Q: What does r²SCAN on HSE06 geometries give for the C<sub>N</sub>-C<sub>N</sub> complex in beta-Si<sub>3</sub>N<sub>4</sub> (charge -1, spin 1/2, on the N site with 3 Si at a mean 1.73 Å and the N site with 3 Si at a mean 1.73 Å, about C3h symmetry, nucleus: Si with 4 N at 1.73 Å, 3.88 Å from the atom with the most spin, mean of 3 alike) (remark: this charge is never the stable one; the isotropic part lacks core polarization)?
A: The isotropic ²⁹Si hyperfine coupling a is 0.97 MHz and the axial ²⁹Si hyperfine coupling b (A∥ = a + 2b) is 0.17 MHz.

Q: What does r²SCAN on HSE06 geometries give for Sb on Si's site next to interstitial N in diamond cubic Si (Fd-3m) (charge +1, spin 1/2, about Cs symmetry, nucleus: Si with 1 N at 1.77 Å and 3 Si at 2.33 to 2.44 Å, 3.04 Å from the atom with the most spin) (remark: sensitive to the k-mesh; the isotropic part lacks core polarization)?
A: The isotropic ²⁹Si hyperfine coupling a is -54.9 MHz and the axial ²⁹Si hyperfine coupling b (A∥ = a + 2b) is -1.76 MHz.

Task: estimate the PBEsol on HSE06 geometries result for the Si<sub>C</sub>-V<sub>C</sub> complex in 4H-SiC (4H polytype, charge -1, spin 1/2, on the quasi-cubic site of C and the quasi-cubic site of C, about C1 symmetry, nucleus: Si with 4 C at 1.87 to 1.89 Å, 3.17 Å from the atom with the most spin) (remark: the isotropic part lacks core polarization).
Answer: isotropic ²⁹Si hyperfine coupling a -13.7 MHz and axial ²⁹Si hyperfine coupling b (A∥ = a + 2b) -0.41 MHz

Task: estimate the DD-PBE0 on HSE06 geometries result for the Ti<sub>Si</sub> defect in sinoite (Si<sub>2</sub>N<sub>2</sub>O) (charge -1, spin 1/2, about C1 symmetry, nucleus: Si with 1 O at 1.63 Å and 3 N at 1.67 to 1.74 Å, 3.23 Å from the atom with the most spin) (remark: the isotropic part lacks core polarization).
Answer: isotropic ²⁹Si hyperfine coupling a -29.0 MHz and axial ²⁹Si hyperfine coupling b (A∥ = a + 2b) -1.43 MHz

Q: What does DD-PBE0 on HSE06 geometries give for Sn on Si's site next to interstitial F in alpha-quartz SiO2 (P3221) (charge 0, spin 1/2, about C1 symmetry, nucleus: Si with 4 O at 1.60 to 1.62 Å, 3.98 Å from the atom with the most spin) (remark: HSE06, which gave the structure, may spread the hole too far; the isotropic part lacks core polarization)?
A: The isotropic ²⁹Si hyperfine coupling a is 0.82 MHz and the axial ²⁹Si hyperfine coupling b (A∥ = a + 2b) is -0.19 MHz.

Q: What does HSE06 give for the V<sub>O</sub>-V<sub>Si</sub> complex in hafnon (HfSiO<sub>4</sub>) (charge -3, spin 1/2, about Cs symmetry, nucleus: Si with 4 O at 1.63 Å, 2.93 Å from the atom with the most spin) (remark: the isotropic part lacks core polarization)?
A: The isotropic ²⁹Si hyperfine coupling a is -47.9 MHz and the axial ²⁹Si hyperfine coupling b (A∥ = a + 2b) is -0.86 MHz.

Task: estimate the DD-PBE0 on HSE06 geometries result for the V<sub>Si</sub> defect in zinc blende SiGe (an ordered alloy, charge -1, spin 3/2, about Td symmetry, nucleus: Si with 4 Ge at 2.40 to 2.41 Å, 4.76 Å from the atom with the most spin, mean of 12 alike) (remark: the isotropic part lacks core polarization).
Answer: isotropic ²⁹Si hyperfine coupling a 0.83 MHz and axial ²⁹Si hyperfine coupling b (A∥ = a + 2b) -0.13 MHz